Task: estimate the r²SCAN result for SnGa4Pd3Ba2 (space group P-4m2, No. 115).
Answer: mean Bader basin volume (Ba) 25.4 Å³, mean Bader basin volume (Pd) 23.9 Å³, mean Bader basin volume (Ga) 18.6 Å³ and mean Bader basin volume (Sn) 25.6 Å³

Q: What does r²SCAN give for Rh2SbTe (space group P-6m2, No. 187)?
A: The colour CIELAB (L*) is 77, the colour CIELAB (a*) is 1, the colour CIELAB (b*) is 9 and the colour CIELAB (C*) is 9.

Q: What does r²SCAN give for Ti6Cs2O13 (space group C2/m, No. 12)?
A: The field gradient Vzz (Cs) is 12.8 ×10²¹ V/m², the field gradient's asymmetry (Cs) is 0.70, the quadrupole coupling size (Cs) is 1.06 MHz and the highest NQR line (Cs) is 0.216 MHz.

Q: What does r²SCAN give for the 119Sn Mössbauer spectrum of SrGaSn (space group P63/mmc)?
A: The isomer shift against CaSnO3 or SnO2 (Sn) is 1.92 mm/s, the quadrupole splitting (Sn) is 0.72 mm/s, the field gradient Vzz (Sn) is -8.69 ×10²¹ V/m² and the field gradient's asymmetry (Sn) is 0.00.

Q: What does r²SCAN give for PdHfSi (space group P21/m, No. 11)?
A: The mean Bader basin volume (Hf) is 13.6 Å³, the mean Bader basin volume (Pd) is 18.1 Å³ and the mean Bader basin volume (Si) is 16.4 Å³.

Q: What does r²SCAN give for Sn4Ni5Sr2 (space group C2/m, No. 12)?
A: The unscreened plasma energy of free electrons is 3.35 eV, the least unscreened plasma energy over polarisations is 2.38 eV, the lowest plasmon is 13.04 eV, the plasmonic quality −ε1/ε2 at 633 nm is 0.32, the sunlight absorbed by an opaque piece is 45 % and the daylight through a 10 nm film is 40 %.

Task: estimate the r²SCAN result for Rh3RuNi2 (space group Fddd, No. 70).
Answer: site moments (Ni) 0.69 μB and site moments (Ru) 0.32 μB

Q: What does r²SCAN give for Ac2O2Se (space group P-3m1, No. 164)?
A: The distance to the next valence band is 0.00 eV.

Task: estimate the r²SCAN+U result for CoBaSiO4 (space group P63, No. 173).
Answer: mean Bader charge (Ba) 1.65 e, mean Bader charge (Co) 1.35 e, mean Bader charge (Si) 3.30 e and mean Bader charge (O) -1.58 e

Task: estimate the r²SCAN result for In3Co2Ba (space group Cmcm, No. 63).
Answer: energy of formation -0.14 eV per atom

Task: estimate the r²SCAN+rVV10 result for CdAg2Cs3Cl9 (space group P-3m1, No. 164).
Answer: nearest neighbours (Ag–Cl) 2.54 Å, nearest neighbours (Cd–Cl) 2.59 Å and nearest neighbours (Cs–Cl) 3.62 Å

Task: estimate the r²SCAN result for Sc3PtNa3O8 (space group R-3m, No. 166).
Answer: energy of formation -2.63 eV per atom

Task: estimate the r²SCAN result for CoCeSi (space group P4/nmm, No. 129).
Answer: resistivity times mean free path along worst axis 29.8 ×10⁻¹⁶ Ω m² and spin polarisation of current -34 %

Task: estimate the r²SCAN shifted to the HSE06 gap result for BaCoCm2S5 (space group I4/mcm, No. 140).
Answer: refractive index at 589 nm (across c) 2.79 and refractive index at 589 nm (along c) 3.03

Task: estimate the r²SCAN result for La3Ni2Ga3 (space group P-62m).
Answer: absorption of a small sphere in water (400 to 700 nm) 17 μm²/μm³ and absorption of a small sphere in water (700 to 1350 nm) 4.0 μm²/μm³

Q: What does r²SCAN give for MnAl (space group Pmma)?
A: The electrons per atom (filled shells, Mn 3d) is 5.8, the band centre from the Fermi level (filled shells, Mn 3d) is -2.48 eV, the electrons per atom (filled shells, Al 3p) is 2.5 and the band centre from the Fermi level (filled shells, Al 3p) is -3.73 eV.